Computed values

At the DFT-PBEsol level, tetragonal InRuSc2 (P4/mmm) (r2SCAN-relaxed structure) shows a ρ₀λ product along a (constant mean free path approximation) of 22.6 ×10⁻¹⁶ Ω m², a ρλ along the c axis at constant λ of 12.1 ×10⁻¹⁶ Ω m² and a ρ_0λ from the directionally averaged conductivity in the constant-mean-free-path approximation of 17.5 ×10⁻¹⁶ Ω m².
According to G0W0 from r²SCAN + r²SCAN+rVV10 relaxation energies, the Ru_Mo defect in 2H-MoSe2 (remark: less sure for a partly filled d or f shell; a charge may not be stable; not converged with the cell's size; not checked against measurements) has a double donor level (+2/+1) above E_v of 0.05 eV.
According to B2GP-PLYP-D3(BJ)//ωB97X-D3(BJ), the gas-phase dissociative electron attachment e⁻ + CoCp(CO)2 → Co(CO)2⁻ + Cp (remark: not checked against measurements; the double hybrid and the other functionals disagree; a ground state's spin is unsure) has a minimum energy thermochemically required for the reaction at 0 K of 4.29 eV.
According to PBE0-D3(BJ)//ωB97X-D3(BJ), gaseous ReO (name: rhenium monoxide) (remark: not checked against measurements; a ground state's spin is unsure; lacks the spin-orbit correction) has a first adiabatic ionization energy of 8.23 eV, an E(neutral) − E(anion) with both at the neutral equilibrium geometry of 1.58 eV and an EA_adiab of 1.67 eV.
At the PBE0-D3(BJ) level, the gas-phase reaction ZnMe(OtBu) → ZnMe + OtBu (remark: not checked against measurements) shows a reaction enthalpy for bond cleavage at 298 K of 353.0 kJ/mol and a reaction entropy change at 298 K, 1 bar of 153 J/(mol K).
At the RPBE ΔSCF on r²SCAN+rVV10 geometries level, a Si atom (bonded to N and 3 C) of intact adsorbed SiMe3(NMe2) on clean TiN(100) (θ = 0.86 nm⁻²) (remark: not checked against measurements; the hole is probably overscreened in this small cell) shows a core-level Si 2p3/2 binding-energy shift (relative to Si bonded to N and 3 C in gaseous SiMe3(NMe2), after adding the adsorbate-free surface's work function) of -0.75 eV.
According to B2GP-PLYP-D3(BJ)//ωB97X-D3(BJ), the gas-phase dissociation SiH3(nBu) → SiH3 + nBu (remark: not checked against measurements) has a bond dissociation energy at 0 K of 3.55 eV.
According to a collision-limit estimate on CCSD(T)//PBE0-D3(BJ), the gas-phase reaction Ag(hfac)(C2Me2) → Ag(hfac) + butyne (C2Me2: 2-butyne, butyne: 2-butyne, hfac: hexafluoroacetylacetonato) (remark: not checked against measurements) has a log10 of the upper-bound first-order rate constant (s⁻¹) in the high-pressure limit at 200 °C of 5.6, a log10 of the upper-bound first-order rate constant (s⁻¹) in the high-pressure limit at 300 °C of 7.8 and a log10 of the upper-bound first-order rate constant (s⁻¹) in the high-pressure limit at 400 °C of 9.4.
At the a mean-field microkinetic model on RPBE//rev-vdW-DF2 (worse than guessing on published processes) level, thermal ALD of MoSi2 on Si-terminated tetragonal MoSi2(112) from Mo(N(CH3)2)4, then Si2H6 (doses: 10 Pa for 2 s then 100 Pa for 10 s, with 5 s purges) (remark: this model missed its lab check; growth from the precursor alone may be false; the model has no sink for the precursor's carbon, so any that stays limits growth; saturation is unsure, as dense layers rebuild the surface; no growth of MoSi2; that may be false, as this functional puts deposition too far uphill) shows a net Mo atom uptake per ALD cycle at 100 °C of 0.00 atoms/nm², a net Si atom uptake per ALD cycle at 100 °C of 0.00 atoms/nm², a net Mo atom uptake per ALD cycle at 200 °C of 0.00 atoms/nm², a net Si atom uptake per ALD cycle at 200 °C of 0.00 atoms/nm², a net Mo atom uptake per ALD cycle at 300 °C of 0.00 atoms/nm² and a net Si atom uptake per ALD cycle at 300 °C of 0.00 atoms/nm².
At the r²SCAN+rVV10 level, the band of the umbrella of CH3 bonded to N (mixed with the antisymmetric deformation of CH3 bonded to N; antisymmetric deformation of CH3 bonded to Si; the higher in wavenumber of 2 such; one mode per cell) at the reacting site after the step SiMe3(NMe2) → SiMe3* + NMe2* on bare AlN(10-10) (A_cell = 0.9 nm²) (remark: the product may have lower forms) shows an ω_harm of 1450 1/cm.
According to r²SCAN+rVV10//rev-vdW-DF2, the surface reaction CH3CHNHCH3_ads → CH3CNHCH3_ads + H_ads on single-crystal Ru(10-15) (remark: the same calculation in rev-vdW-DF2 missed its lab check) has a reaction barrier measured from the adsorbed reactant of 0.55 eV.
At the RPBE ΔSCF on r²SCAN+rVV10 geometries level, a surface Ru atom (bonded to 6 Al and 4 Ru, and to C and Ga of the adsorbate; 0.2 Å above the adsorbate-free surface's top heavy atom; one of 2 alike) beside intact adsorbed GaMe3 on clean RuAl(110) (θ = 1.00 nm⁻²) (remark: its lab check passed, but had no case like this; at best metastable, as a reacted form is lower) shows a Ru 3d5/2 core-level shift with respect to the substrate line of 0.11 eV.